Within r2SCAN, Ga5AlSb6 (space group #157) (remark: without LO-TO splitting) is found to have a highest optical phonon frequency at Γ of 307 1/cm. Within PBEsol, Li2MgZnAs2 (space group #115) (remark: without LO-TO splitting) is found to have a highest optical phonon frequency at Γ of 407 1/cm.